First-principles data

Task: estimate the RPBE on r²SCAN+rVV10 geometries result for one In atom on free-standing monolayer 1T-HfSe2 with two Se vacancies, one in each face and as close as they can be (remark: not checked against measurements; may not be converged; the empty opening is metastable).
Answer: barrier to pass through the sheet from where it lands 1.22 eV

Q: What does RPBE give for P on Ti's site in C54 TiSi2 (Fddd) (remark: not checked against measurements)?
A: The relaxation volume is 4.7 Å³, the slope of the formation energy with tensile biaxial strain in the (001) plane is -56 meV/% and the slope of the formation energy with tensile strain under uniaxial stress along [100] is 29 meV/%.

Q: What does scalar-relativistic CCSD(T) give for the Cl + Rb system (two neutral atoms in free space) (lowest state found, head-on (180° c.m. scattering), c.m. energies) (remark: not checked against measurements)?
A: The distance of closest approach (at 1000 eV) is 0.534 Å.

Q: What does rev-vdW-DF2 give for a parallel bilayer of MoSe2 sliding from AbA BcB to AbA CaC stacking (at -4% biaxial strain, sites lettered from the bottom, anions in capitals) (remark: not checked against measurements; sensitive to the choice of valence shells)?
A: The interlayer binding energy is 22.99 meV/Å², the sliding barrier is 14.15 meV per unit cell, the sliding barrier per area is 1.634 meV/Å² and the peak interlayer shear stress is 453 MPa.